Relaxed structures from a DFT study of Te on Sb's site in Al8SbAs7 (F-43m)

They can include metastable forms and reference structures, such as a clean host or a free molecule. Learned potentials proposed many of the starting structures, and made any amorphous part.

A periodic cell (Al32As28Sb3Te, charge +1), relaxed in r2SCAN:
64
Lattice="0 11.485 0 -11.485 0 0 0 0 11.485" pbc="T T T"
As -2.87 2.865 0.017
As -8.624 8.619 0.017
Te -0.007 11.479 0.005
Al -4.328 1.43 1.432
Al -1.436 4.321 1.431
Al -10.059 7.162 1.431
Al -7.168 10.053 1.431
Al -9.947 1.542 1.532
Al -7.244 4.247 1.5
Al -4.255 7.235 1.501
Al -1.549 9.941 1.542
As -2.876 0.017 2.871
As -5.741 2.872 2.87
As -0.022 2.866 2.866
As -8.618 5.75 2.871
As -2.877 5.735 2.87
As -11.472 8.613 2.87
As -5.755 8.613 2.872
As -8.624 11.466 2.865
Al -7.245 1.498 4.242
Al -9.992 4.246 4.243
Al -1.507 7.234 4.249
Al -4.256 9.983 4.25
Al -1.437 1.429 4.322
Al -4.317 4.31 4.312
Al -7.179 7.171 4.313
Al -10.06 10.052 4.321
Sb -5.75 0.003 5.742
As -0.003 0.001 5.742
As -8.613 2.876 5.743
As -2.875 2.871 5.736
As -5.744 5.744 5.74
Sb -0.004 5.741 5.742
As -8.618 8.614 5.734
As -2.877 8.613 5.749
Al -10.054 1.435 7.157
Al -4.248 1.496 7.238
Al -1.506 4.246 7.238
Al -7.174 4.314 7.17
Al -9.992 7.24 7.237
Al -4.318 7.172 7.174
Al -7.244 9.984 7.237
Al -1.436 10.053 7.162
As -8.616 0.024 8.611
As -11.465 2.873 8.611
As -5.746 2.876 8.608
As -8.613 5.741 8.608
As -2.876 5.749 8.614
As -5.741 8.614 8.612
As -0.022 8.618 8.617
As -2.87 11.466 8.618
Al -1.535 1.54 9.943
Al -9.948 9.952 9.942
Al -7.161 1.435 10.049
Al -4.248 4.246 9.989
Al -10.054 4.327 10.049
Al -7.244 7.242 9.985
Al -1.436 7.161 10.054
Al -4.328 10.052 10.054
As -5.747 0.001 11.483
As -8.616 2.873 11.46
Sb -5.75 5.742 11.481
As -0.003 5.742 11.483
As -2.876 8.613 11.466

A periodic cell (Al32As28Sb3Te, charge -1), relaxed in r2SCAN with forces of up to 0.16 eV/Å left:
64
Lattice="0 11.485 0 -11.485 0 0 0 0 11.485" pbc="T T T"
As -8.636 2.87 0.009
As -2.881 2.868 0.031
As -2.869 8.622 0.013
As -8.612 8.637 0.108
Al -4.338 1.433 1.439
Al -1.449 4.324 1.435
Al -10.063 7.175 1.444
Al -10.024 1.508 1.499
Al -7.233 4.261 1.48
Al -4.274 7.222 1.482
Al -1.512 10.021 1.496
Al -7.175 10.066 1.47
As -8.643 0.016 2.866
As -2.887 0.023 2.873
As -5.751 2.872 2.875
As -0.045 2.866 2.867
As -8.631 5.728 2.862
As -2.892 5.733 2.874
As -5.739 8.616 2.874
As -0.026 8.626 2.853
Al -10.017 4.248 4.245
Al -1.454 1.433 4.324
Al -7.233 1.473 4.263
Al -4.332 4.311 4.316
Al -7.19 7.167 4.278
Al -1.5 7.225 4.252
Al -10.072 10.049 4.287
Al -4.278 10.009 4.262
As -8.629 2.863 5.719
As -2.892 2.872 5.735
As -5.76 5.75 5.75
As -8.636 8.602 5.661
As -2.886 8.619 5.722
As -0.01 11.482 5.744
Sb -11.445 5.785 5.774
Sb -5.831 11.402 5.815
Al -10.073 1.458 7.171
Al -4.281 1.475 7.218
Al -7.182 4.266 7.164
Al -1.5 4.257 7.222
Al -4.287 7.17 7.176
Al -1.482 10.064 7.163
Al -9.902 7.34 7.344
Al -7.393 9.858 7.381
As -2.881 0.018 8.624
As -8.657 0.111 8.645
As -5.738 2.864 8.613
As -0.024 2.869 8.622
As -8.61 5.665 8.593
As -2.877 5.728 8.618
As -5.669 8.604 8.621
As -0.116 8.63 8.594
Al -9.406 9.383 9.394
Al -7.372 7.356 9.876
Al -1.518 1.509 10.008
Al -4.262 4.248 10.002
Al -10.06 4.296 10.044
Al -1.458 7.175 10.048
Al -7.184 1.459 10.06
Al -4.296 10.05 10.058
Sb -5.796 5.792 11.415
Te -11.425 11.433 11.408
As -0.007 5.747 11.477
As -5.756 11.482 11.48

A periodic cell (Al64As56Sb7Te, charge +1), relaxed in r2SCAN:
128
Lattice="-11.485 0 11.485 0 11.485 11.485 -11.485 11.485 0" pbc="T T T"
Te -0.001 0.001 0.001
As -2.867 2.867 0.014
Sb -5.742 5.743 0.001
As -8.617 8.617 0.018
As -2.866 0.015 2.867
As -5.738 2.871 2.873
As -0.014 2.867 2.868
As -8.61 5.743 2.874
As -2.87 5.737 2.871
As -11.466 8.616 2.868
As -5.744 8.611 2.872
As -8.615 11.467 2.87
Al -4.309 4.312 4.31
Al -7.172 7.174 4.311
Al -10.053 10.054 4.33
Al -12.915 12.916 4.328
Sb -5.742 0.001 5.742
As -8.612 2.871 5.747
As -2.873 2.872 5.739
Sb -11.483 5.743 5.742
As -5.741 5.741 5.741
Sb -0.001 5.743 5.742
As -14.355 8.614 5.748
As -8.61 8.61 5.741
As -2.871 8.612 5.745
As -11.484 11.484 5.748
Sb -5.742 11.483 5.742
As -8.614 14.355 5.749
Al -7.173 4.312 7.173
Al -9.993 7.239 7.241
Al -4.311 7.174 7.172
Al -7.239 9.995 7.24
Al -12.918 10.053 7.178
Al -10.052 12.919 7.178
Al -15.73 12.976 7.239
Al -12.975 15.73 7.238
As -8.617 0.015 8.617
As -11.469 2.869 8.615
As -5.746 2.871 8.612
As -14.356 5.749 8.613
As -8.613 5.737 8.613
As -2.873 5.743 8.611
As -17.221 8.614 8.614
As -11.491 8.615 8.615
As -5.739 8.61 8.611
As -0.017 8.617 8.617
As -14.354 11.478 8.615
As -8.615 11.491 8.615
As -2.869 11.468 8.615
As -11.478 14.354 8.615
As -5.749 14.355 8.614
As -8.615 17.221 8.615
Al -7.24 7.239 9.993
Al -9.991 9.991 9.991
Al -12.979 12.979 9.99
Al -15.731 15.73 9.993
Al -10.055 4.329 10.055
Al -12.918 7.179 10.051
Al -15.791 10.053 10.051
Al -4.329 10.055 10.053
Al -18.641 12.915 10.055
Al -7.178 12.919 10.052
Al -10.052 15.792 10.052
Al -12.916 18.641 10.053
As -8.616 2.869 11.47
As -11.485 5.749 11.485
Sb -5.742 5.743 11.483
As -14.354 8.615 11.478
As -8.614 8.615 11.491
As -2.868 8.617 11.467
As -17.221 11.484 11.486
Sb -11.484 11.485 11.484
As -5.747 11.484 11.484
As -14.355 14.355 11.491
As -8.615 14.354 11.478
As -11.485 17.222 11.485
Al -12.914 4.327 12.914
Al -10.051 7.179 12.917
Al -18.641 10.055 12.916
Al -7.178 10.053 12.918
Al -15.791 12.919 12.917
Al -4.328 12.916 12.915
Al -12.918 15.793 12.918
Al -10.053 18.64 12.916
Al -15.728 7.24 12.976
Al -12.978 9.992 12.978
Al -21.428 13.023 13.025
Al -9.99 12.979 12.979
Al -18.718 15.738 12.987
Al -7.238 15.73 12.975
Al -15.735 18.72 12.987
Al -13.023 21.429 13.024
As -8.613 5.749 14.356
As -11.478 8.615 14.354
As -5.748 8.614 14.355
As -14.354 11.491 14.354
As -8.614 11.478 14.354
As -17.22 14.356 14.356
As -11.491 14.355 14.355
As -14.355 17.221 14.355
Al -12.975 7.24 15.729
Al -15.729 9.994 15.729
Al -18.718 12.989 15.736
Al -7.239 12.976 15.73
Al -21.467 15.737 15.735
Al -9.993 15.73 15.731
Al -12.987 18.72 15.735
Al -15.735 21.469 15.735
Al -10.051 10.053 15.791
Al -12.918 12.919 15.791
Al -15.797 15.8 15.797
Al -18.657 18.659 15.798
As -8.614 8.614 17.221
As -11.486 11.484 17.22
As -14.356 14.356 17.22
As -17.228 17.227 17.228
Al -12.915 10.055 18.641
Al -10.055 12.915 18.641
Al -15.736 12.989 18.718
Al -12.987 15.738 18.717
Al -18.658 15.799 18.658
Al -21.468 18.72 18.72
Al -15.798 18.659 18.656
Al -18.718 21.469 18.719
Al -13.024 13.024 21.428
Al -21.431 21.431 21.431
Al -15.736 15.737 21.467
Al -18.72 18.72 21.468

A periodic cell (Al32As28Sb3Te, charge +1), relaxed in HSE06:
64
Lattice="0 11.485 0 -11.485 0 0 0 0 11.485" pbc="T T T"
As -2.871 2.868 0.016
As -8.621 8.617 0.014
Te -0.01 11.481 0.002
Al -4.326 1.429 1.43
Al -1.435 4.32 1.43
Al -10.06 7.163 1.431
Al -7.17 10.054 1.43
Al -9.948 1.54 1.535
Al -7.242 4.247 1.499
Al -4.255 7.235 1.502
Al -1.549 9.941 1.543
As -2.875 0.016 2.87
As -5.738 2.871 2.868
As -0.02 2.867 2.866
As -2.876 5.733 2.87
As -8.618 5.75 2.868
As -11.474 8.614 2.869
As -5.756 8.614 2.87
As -8.621 11.469 2.867
Al -7.241 1.499 4.246
Al -9.992 4.248 4.246
Al -1.508 7.234 4.249
Al -4.255 9.982 4.249
Al -1.435 1.429 4.321
Al -4.318 4.31 4.313
Al -7.179 7.172 4.312
Al -10.06 10.053 4.32
Sb -5.746 0.001 5.742
As -0.003 0 5.741
As -8.615 2.874 5.745
As -2.874 2.87 5.733
As -5.745 5.745 5.74
Sb -0.005 5.742 5.742
As -8.618 8.616 5.733
As -2.876 8.614 5.75
Al -10.056 1.433 7.159
Al -4.25 1.499 7.237
Al -1.505 4.246 7.237
Al -7.175 4.314 7.17
Al -9.991 7.238 7.236
Al -4.318 7.171 7.174
Al -7.242 9.985 7.236
Al -1.435 10.053 7.163
As -8.619 0.022 8.613
As -11.468 2.87 8.614
As -5.751 2.874 8.611
As -8.615 5.739 8.609
As -2.873 5.75 8.613
As -5.739 8.616 8.613
As -0.02 8.618 8.617
As -2.872 11.468 8.616
Al -1.542 1.541 9.942
Al -9.948 9.949 9.943
Al -4.25 4.247 9.985
Al -7.241 7.238 9.985
Al -7.165 1.432 10.051
Al -10.056 4.324 10.051
Al -1.436 7.163 10.055
Al -4.326 10.053 10.055
As -5.747 0 11.483
As -8.619 2.87 11.462
Sb -5.746 5.742 11.483
As -0.003 5.743 11.483
As -2.874 8.615 11.468

A periodic cell (Al32As28Sb3Te, net moment 1 μB), relaxed in HSE06:
64
Lattice="0 11.485 0 -11.485 0 0 0 0 11.485" pbc="T T T"
As -2.874 2.863 0.01
As -8.621 8.611 0.01
Al -4.323 1.429 1.431
Al -1.448 4.306 1.432
Al -10.058 7.164 1.431
Al -7.181 10.039 1.433
Al -9.94 1.546 1.543
Al -7.256 4.23 1.502
Al -4.252 7.233 1.5
Al -1.564 9.922 1.549
As -2.878 0.015 2.863
As -5.738 2.864 2.862
As -0.025 2.863 2.859
As -8.622 5.748 2.862
As -2.879 5.727 2.863
As -11.472 8.607 2.864
As -5.758 8.607 2.861
As -8.623 11.462 2.86
Al -7.252 1.497 4.232
Al -9.989 4.233 4.231
Al -1.516 7.233 4.236
Al -4.251 9.969 4.235
Al -1.446 1.429 4.308
Al -4.316 4.297 4.301
Al -7.189 7.171 4.3
Al -10.058 10.04 4.308
As -8.618 2.868 5.737
As -2.878 2.863 5.723
As -5.75 5.739 5.734
Sb -0.007 5.734 5.736
As -8.623 8.608 5.724
As -2.877 8.608 5.742
Sb -5.752 11.476 5.736
As -0.007 11.479 5.736
Al -10.054 1.433 7.16
Al -4.248 1.497 7.236
Al -1.517 4.23 7.24
Al -7.187 4.299 7.171
Al -9.989 7.238 7.237
Al -4.315 7.171 7.174
Al -7.256 9.969 7.241
Al -1.448 10.039 7.165
As -8.622 0.019 8.607
As -11.468 2.864 8.607
As -5.753 2.868 8.603
As -8.618 5.731 8.603
As -2.877 5.747 8.607
As -5.739 8.609 8.608
As -0.025 8.611 8.607
As -2.875 11.462 8.608
Al -1.559 1.546 9.925
Al -9.939 9.927 9.925
Al -7.176 1.433 10.039
Al -4.246 4.233 9.973
Al -10.055 4.311 10.039
Al -7.253 7.239 9.973
Al -1.447 7.164 10.042
Al -4.323 10.04 10.043
As -8.623 2.864 11.452
Sb -5.753 5.734 11.477
As -0.007 5.737 11.477
As -2.879 8.607 11.457
As -5.751 11.479 11.476
Te -0.012 11.474 11.481

A periodic cell (Al32As28Sb3Te, charge -1), relaxed in HSE06:
64
Lattice="0 11.485 0 -11.485 0 0 0 0 11.485" pbc="T T T"
As -8.634 2.871 0.008
As -2.879 2.87 0.021
As -2.867 8.629 0.009
As -8.614 8.63 0.105
Al -4.335 1.435 1.439
Al -1.446 4.327 1.431
Al -10.063 7.173 1.447
Al -10.029 1.496 1.486
Al -7.232 4.266 1.48
Al -4.277 7.226 1.475
Al -1.504 10.026 1.49
Al -7.177 10.063 1.466
As -8.641 0.014 2.863
As -2.89 0.017 2.875
As -5.756 2.869 2.878
As -0.036 2.868 2.862
As -8.627 5.732 2.866
As -2.888 5.742 2.87
As -5.743 8.616 2.873
As -0.022 8.629 2.853
Al -1.454 1.435 4.32
Al -7.237 1.468 4.272
Al -10.016 4.253 4.25
Al -4.329 4.31 4.313
Al -7.192 7.17 4.285
Al -1.494 7.227 4.257
Al -10.07 10.048 4.289
Al -4.286 10.004 4.271
As -8.628 2.867 5.727
As -2.895 2.868 5.741
As -5.761 5.746 5.746
As -8.637 8.604 5.668
As -2.887 8.616 5.727
As -0.013 11.483 5.74
Sb -11.439 5.787 5.779
Sb -5.836 11.397 5.82
Al -10.076 1.457 7.169
Al -4.288 1.467 7.223
Al -7.186 4.275 7.171
Al -1.497 4.262 7.218
Al -4.297 7.17 7.176
Al -1.48 10.062 7.163
Al -9.919 7.335 7.332
Al -7.392 9.867 7.38
As -2.877 0.014 8.626
As -8.657 0.118 8.643
As -5.743 2.867 8.614
As -0.022 2.87 8.619
As -8.615 5.683 8.597
As -2.88 5.731 8.613
As -5.677 8.606 8.621
As -0.116 8.627 8.598
Al -9.416 9.397 9.403
Al -7.356 7.347 9.893
Al -1.503 1.498 10.014
Al -10.056 4.297 10.041
Al -4.268 4.255 10.002
Al -1.462 7.173 10.049
Al -7.184 1.457 10.062
Al -4.301 10.049 10.056
Sb -5.801 5.793 11.416
Te -11.396 11.392 11.379
As -0.003 5.749 11.473
As -5.754 11.483 11.483

A periodic cell (Al32As28Sb3Te, charge +1), relaxed in DD-RSH-CAM:
64
Lattice="0 11.485 0 -11.485 0 0 0 0 11.485" pbc="T T T"
As -2.87 2.867 0.016
As -8.622 8.618 0.014
Te -0.01 11.481 0.002
Al -4.326 1.429 1.43
Al -1.435 4.32 1.43
Al -10.06 7.163 1.431
Al -7.17 10.054 1.43
Al -9.951 1.537 1.531
Al -7.243 4.247 1.498
Al -4.254 7.235 1.501
Al -1.546 9.944 1.54
As -2.874 0.016 2.869
As -5.738 2.871 2.868
As -0.02 2.866 2.865
As -2.876 5.734 2.87
As -8.618 5.75 2.868
As -11.474 8.615 2.868
As -5.755 8.614 2.87
As -8.622 11.469 2.866
Al -7.241 1.498 4.245
Al -9.992 4.247 4.245
Al -1.508 7.235 4.249
Al -4.255 9.982 4.249
Al -1.435 1.429 4.321
Al -4.318 4.31 4.313
Al -7.18 7.172 4.312
Al -10.06 10.053 4.32
Sb -5.745 0.001 5.742
As -0.003 0 5.741
As -8.615 2.874 5.744
As -2.874 2.87 5.733
As -5.745 5.745 5.74
Sb -0.004 5.742 5.742
As -8.618 8.616 5.733
As -2.876 8.614 5.75
Al -10.056 1.433 7.159
Al -4.25 1.498 7.237
Al -1.505 4.245 7.238
Al -7.175 4.313 7.17
Al -9.991 7.239 7.237
Al -4.318 7.171 7.174
Al -7.243 9.986 7.237
Al -1.435 10.053 7.164
As -8.62 0.022 8.614
As -11.467 2.869 8.614
As -5.75 2.874 8.611
As -8.615 5.739 8.609
As -2.873 5.75 8.613
As -5.739 8.616 8.613
As -0.02 8.619 8.618
As -2.871 11.468 8.617
Al -1.538 1.538 9.945
Al -9.951 9.952 9.946
Al -4.25 4.247 9.986
Al -7.242 7.239 9.985
Al -7.165 1.432 10.051
Al -10.056 4.324 10.051
Al -1.436 7.163 10.055
Al -4.326 10.053 10.055
As -5.747 0 11.483
As -8.62 2.87 11.462
Sb -5.746 5.742 11.483
As -0.003 5.743 11.483
As -2.874 8.615 11.468

A periodic cell (Al32As28Sb3Te, net moment 1 μB), relaxed in DD-RSH-CAM:
64
Lattice="0 11.485 0 -11.485 0 0 0 0 11.485" pbc="T T T"
As -2.872 2.861 0.009
As -8.625 8.614 0.009
Al -4.324 1.431 1.433
Al -1.45 4.306 1.433
Al -10.056 7.163 1.432
Al -7.181 10.037 1.432
Al -9.945 1.541 1.535
Al -7.254 4.232 1.496
Al -4.258 7.228 1.493
Al -1.559 9.926 1.543
As -2.878 0.015 2.864
As -5.743 2.864 2.865
As -0.026 2.862 2.858
As -8.621 5.745 2.862
As -2.879 5.731 2.863
As -11.471 8.607 2.865
As -5.756 8.606 2.861
As -8.625 11.459 2.858
Al -7.25 1.488 4.235
Al -9.993 4.235 4.233
Al -1.511 7.229 4.241
Al -4.254 9.971 4.237
Al -1.447 1.43 4.311
Al -4.317 4.298 4.301
Al -7.189 7.17 4.301
Al -10.059 10.04 4.312
As -8.614 2.87 5.734
As -2.88 2.864 5.727
As -5.749 5.738 5.734
Sb -0.007 5.731 5.736
As -8.623 8.608 5.727
As -2.877 8.608 5.74
Sb -5.751 11.474 5.735
As -0.009 11.48 5.737
Al -10.052 1.435 7.157
Al -4.25 1.487 7.233
Al -1.513 4.232 7.237
Al -7.187 4.301 7.172
Al -9.997 7.237 7.235
Al -4.316 7.172 7.174
Al -7.254 9.974 7.238
Al -1.448 10.038 7.165
As -8.62 0.024 8.606
As -11.464 2.866 8.607
As -5.749 2.869 8.597
As -8.618 5.738 8.6
As -2.878 5.746 8.605
As -5.743 8.608 8.608
As -0.026 8.615 8.611
As -2.873 11.459 8.61
Al -1.549 1.54 9.93
Al -9.945 9.939 9.929
Al -7.17 1.434 10.038
Al -4.247 4.233 9.975
Al -10.055 4.317 10.039
Al -7.25 7.235 9.981
Al -1.447 7.162 10.042
Al -4.327 10.04 10.043
As -8.623 2.865 11.447
Sb -5.751 5.728 11.474
As -0.009 5.738 11.48
As -2.88 8.607 11.456
As -5.75 11.48 11.48
Te -0.011 11.472 11.483

A periodic cell (Al32As28Sb3Te, charge -1), relaxed in DD-RSH-CAM:
64
Lattice="0 11.485 0 -11.485 0 0 0 0 11.485" pbc="T T T"
As -8.634 2.87 0.008
As -2.877 2.868 0.021
As -2.866 8.63 0.008
As -8.613 8.63 0.105
Al -4.335 1.435 1.439
Al -1.446 4.326 1.431
Al -10.064 7.172 1.447
Al -10.03 1.493 1.483
Al -7.233 4.264 1.481
Al -4.276 7.227 1.476
Al -1.501 10.028 1.487
Al -7.176 10.063 1.467
As -8.642 0.013 2.863
As -2.889 0.017 2.874
As -5.756 2.869 2.878
As -0.036 2.866 2.86
As -8.627 5.733 2.866
As -2.888 5.742 2.87
As -5.744 8.616 2.874
As -0.021 8.63 2.852
Al -10.015 4.25 4.248
Al -1.454 1.435 4.32
Al -7.239 1.469 4.271
Al -4.329 4.31 4.314
Al -7.192 7.17 4.286
Al -1.495 7.228 4.256
Al -10.07 10.048 4.289
Al -4.284 10.004 4.269
As -8.628 2.868 5.728
As -2.895 2.868 5.74
As -5.761 5.746 5.747
As -8.638 8.605 5.671
As -2.888 8.616 5.728
As -0.013 11.483 5.739
Sb -11.44 5.786 5.777
Sb -5.835 11.398 5.819
Al -10.077 1.457 7.168
Al -4.287 1.468 7.224
Al -7.187 4.277 7.172
Al -1.498 4.261 7.219
Al -4.298 7.17 7.177
Al -1.481 10.063 7.162
Al -9.923 7.333 7.33
Al -7.391 9.871 7.379
As -2.877 0.014 8.627
As -8.659 0.119 8.644
As -5.743 2.868 8.613
As -0.021 2.87 8.619
As -8.615 5.687 8.597
As -2.881 5.732 8.612
As -5.68 8.607 8.622
As -0.117 8.628 8.598
Al -9.421 9.401 9.409
Al -7.354 7.345 9.897
Al -1.5 1.496 10.015
Al -10.055 4.297 10.041
Al -4.266 4.252 10.001
Al -1.462 7.172 10.049
Al -7.183 1.457 10.063
Al -4.301 10.049 10.056
Sb -5.799 5.792 11.417
Te -11.391 11.387 11.373
As -0.002 5.748 11.472
As -5.754 11.483 11.483
